1. unsupported (001) nanosheet of 3 cation layers taken from the Pbcn polymorph of TiO2 (isostructural with α-PbO2), indexed with a = 4.5 Å, b = 5.5 Å, c = 4.9 Å, no adsorbates: r2SCAN+rVV10 (remark: not checked against measurements) surface excess stress parallel to the cell edge of length 4.54 Å (positive values indicate tension) 0.93 N/m, surface stress perpendicular to the 4.54 Å cell edge (tensile positive) 0.95 N/m, magnitude of the shear component of the surface stress along the 4.54 Å axis 0.01 N/m